ilmenite MgTiO3, substitutional Mo on the Ti site, on 1 of 8 sublattice sites
functional: r2SCAN
total spin moment per cell: 2 μ_B

Ti5Nb3C4 (space group Cm, no. 8), neutral B interstitial, 24-atom cell, μ_i = μ_i(pure element)
functional: MS-PBEl
remark: doubtful: it includes the strain energy of another functional's geometry
formation energy: -1.0 eV

Ti2PtAl3 (100) (space group Cmmm, no. 65), 9.5 Å thick
functional: HSE06
E_vac − E_F: 4.0 eV

SrBi2O6 (space group P-31m), Nb substituting for Bi, 16.7% Nb
functional: r2SCAN
remark: doubtful: two programs disagree under PBEsol
RI at 193 nm: 1.990

Nb5WMn4 (space group P4/mmm, no. 123)
functional: PBEsol+DMFT
maximum PM-phase persistent d-shell moment: 0.217 μ_B
highest instantaneous on-site magnetic moment of the d electrons: 1.897 μ_B
ratio of the quasiparticle effective mass to the band mass: 1.232

BaLaAuTe3 (space group Cmcm, no. 63), substitutional Mn on the Au site, on 1 of 6 sublattice sites
functional: r2SCAN
length of lattice vector a: 4.576 angstrom
lattice constant b: 15.23 angstrom
unit cell dimension c: 11.91 angstrom
mean dopant–neighbour distance over the 4 closest atoms: 2.727 angstrom
atomic volume change ΔΩ/Ω_0: 0.337 %

Pt2Co5Rh3Ni6 (space group C2, no. 5)
functional: PBEsol
density of electronic states g(E) within roughly 0.4 eV on either side of the Fermi level: 1.319 states/eV per atom
degree of spin polarisation around E_F: -38.65 %
largest local spin magnetic moment μ_spin: 1.893 μ_B
excess enthalpy over a mechanical mixture of Pmm2 PtCo4Ni3 and Pmm2 PtRh4Ni3: 6.054 meV per atom

Pd8BiP3 (space group Cm, no. 8)
functional: PBEsol
formation enthalpy: -0.4 eV/atom

Ag4CuAuN2Te8 (space group P-4, no. 81)
functional: PBEsol
V/N: 25 Å^3/atom

L12 MnPd3 (111) (space group Pm-3m, no. 221), 6.7 Å thick
functional: PBEsol
surface energy per unit area: 1.8 J m-2

MgLaRu2Ge2 (space group P4mm), neutral Ge-on-Mg antisite, 24-atom cell, from the pure elements
functional: PBEsol
formation energy: 0.8 eV

BeCuAgCl4 (space group I-4)
functional: M06-SX
hole effective mass m_h* harmonically averaged over directions: 1.804 m0
excess enthalpy over a mechanical mixture of I-42m BeCu2Cl4 and I-42m BeAg2Cl4: 0.775 meV per atom

YSc2In3Se6 (space group C2/m), Pb substituting for In (site 1 of 2), 1 in 9
functional: r2SCAN
total spin moment per cell: 1 μ_B
largest local spin magnetic moment μ_spin: 0.294 μ_B

La6CN2 (space group P-1)
functional: MACE-MPA-0 (machine-learned potential)
remark: doubtful
V/N: 27 Å^3/atom

La4SiAs2Se (space group P2/m), P substituting for Si, 1 in 4
functional: r2SCAN+SOC
remark: doubtful: the average over energy may be far from the value at the Fermi level itself, and can even change the other way
density of electronic states g(E) within roughly 0.4 eV on either side of the Fermi level: 0.214 states/eV per atom

alpha-cristobalite SiO2 (space group P41212), Nb substituting for Si, 12.5% Nb
functional: PBEsol
total spin moment per cell: 1 μ_B
largest local spin magnetic moment μ_spin: 0.404 μ_B